Calculated properties

DFT-PBEsol gives Cd₄CuPd₅ [P4/mmm] (uniaxial strain ∥ [110]: +1.5%) a N(E) within ~0.2 eV of E_F of 0.271 states/eV per atom, a strain energy E_s of 1.122 meV/atom and a uniaxial stress σ (positive in tension) of 1.663 GPa.

DFT-r2SCAN gives manganese monogermanide [Pm3̄m] (keeping the MnSi lattice) a N(E) within ~0.2 eV of E_F of 0.802 states/eV per atom, a Fermi velocity averaged over the Fermi surface of 3.308 10⁵ m/s, a spin polarization near the Fermi level of -75.55 %, a Voigt–Reuss–Hill shear modulus of 84.15 GPa, an E_VRH of 233.6 GPa and a C11 of 449.1 GPa.

DFT-HSE06 predicts that GaLi₇ [P1̄] has a N(E) within ~0.2 eV of E_F of 0.285 states/eV per atom, a Voigt–Reuss–Hill shear modulus of 10.65 GPa, an E_VRH of 27.02 GPa, an isotropic Poisson ratio (VRH) of 0.268, a longitudinal sound velocity v_l (polycrystalline) of 4.935 km s⁻¹ and an aggregate shear-wave velocity V_S of 2.778 km s⁻¹.

DFT-PBEsol gives Au₈Hf [I4/mmm] a N(E) within ~0.2 eV of E_F of 0.446 states/eV per atom.

optB88-vdW gives potassium tetrafluoroaurate(III) [P4/mmm] a N(E) within ~0.2 eV of E_F of 0.162 states/eV per atom.

DFT (LDA) predicts that Mn2InN [P63/mmc] (remark: not the ground state) has a N(E) within ~0.2 eV of E_F of 0.947 states/eV per atom, a spin polarization near the Fermi level of -31.18 % and a largest single-site spin moment (m_max) of 1.209 μB.

DFT-PBEsol gives Sn₂NiCu₄Ag [Pmm2] (-3% strain along [010], no Poisson relaxation) a N(E) within ~0.2 eV of E_F of 0.330 states/eV per atom, a strain energy E_s of 8.424 meV/atom and a uniaxial stress σ (positive in tension) of -6.454 GPa.

DFT-PBEsol gives Al₂W₃Mo₂Ta [C2] (under biaxial strain of -1% in the (001) plane) a N(E) within ~0.2 eV of E_F of 0.294 states/eV per atom, a strain energy E_s of 5.510 meV/atom and a half-trace of the in-plane stress tensor (compression negative) of -5.661 GPa.

DFT-r2SCAN gives Ni₃Ta [Pm3̄m] a N(E) within ~0.2 eV of E_F of 1.910 states/eV per atom, a Fermi velocity averaged over the Fermi surface of 1.398 10⁵ m/s, a C11 of 265.4 GPa, a C12 of 219.3 GPa and a C44 of -0.12 GPa.

r²SCAN+SOC gives Hg₂ZrSb [I4̄m2] (biaxially strained by -2.4% in the (001) plane, cell otherwise fixed) a N(E) within ~0.2 eV of E_F of 0.444 states/eV per atom and a Fermi velocity averaged over the Fermi surface of 4.842 10⁵ m/s.

rev-vdW-DF2 gives Hf₃S₂Se₂Te₂ [P3m1] a N(E) within ~0.2 eV of E_F of 0.244 states/eV per atom.

DFT-PBEsol predicts that InGa₃PBi₃ [Pmm2] has a N(E) within ~0.2 eV of E_F of 0.139 states/eV per atom.

DFT-r2SCAN gives SnLa₃Mg₂ [Cmmm] (uniaxial strain ∥ [010]: +2.4%) a N(E) within ~0.2 eV of E_F of 0.888 states/eV per atom, a strain energy E_s of 1.906 meV/atom and a uniaxial stress σ (positive in tension) of 0.765 GPa.

PBEsol+SOC gives Li2MoF6 [P312] a N(E) within ~0.2 eV of E_F of 0.828 states/eV per atom, a largest single-site spin moment (m_max) of 1.674 μB and a highest atom-resolved orbital moment m_L in absolute value of 0.258 μB.

TM predicts that AlCu₃Pt [Imm2] (+3.38% shear deformation between [001] and [100]) has a N(E) within ~0.2 eV of E_F of 0.313 states/eV per atom.

DFT (LDA) gives HgKBr₃ [Pm3̄m] (keeping the TlHgBr₃ lattice) a N(E) within ~0.2 eV of E_F of 0.172 states/eV per atom.

mBEEF predicts that PtNb [P2/m] (+3.38% shear deformation between [001] and [010]) has a N(E) within ~0.2 eV of E_F of 0.506 states/eV per atom, a strain energy E_s of 5.608 meV/atom and a shear stress of 3.348 GPa.

AM05 gives Co₄NiGe₂ [R3̄m] (under biaxial strain of +1.5% in the (0001) plane) a N(E) within ~0.2 eV of E_F of 1.127 states/eV per atom, a spin polarization near the Fermi level of -37.38 % and a largest single-site spin moment (m_max) of 0.571 μB.

MS-B86bl gives ordered Ta₀.₈₇₅Nb₀.₁₂₅ [Pmmm] a N(E) within ~0.2 eV of E_F of 1.370 states/eV per atom.

DFT-PBEsol predicts that BiSn₄Ca₂Sb₃ [Pm] has a N(E) within ~0.2 eV of E_F of 0.381 states/eV per atom.

AM05 predicts that LaAu2Li2 [I4/mmm] has a N(E) within ~0.2 eV of E_F of 0.467 states/eV per atom.

DFT-PBEsol gives CdZn2STe2 [C222] (+1% biaxial strain in the (001) plane) a N(E) within ~0.2 eV of E_F of 0.021 states/eV per atom, a strain energy E_s of 1.189 meV/atom and a half-trace of the in-plane stress tensor (compression negative) of 0.783 GPa.

r²SCAN+rVV10 predicts that P₂Se [P3̄m1] has a N(E) within ~0.2 eV of E_F of 0.074 states/eV per atom.

SG4 gives MoZr₂Si₂ [P4/mbm] a N(E) within ~0.2 eV of E_F of 0.356 states/eV per atom.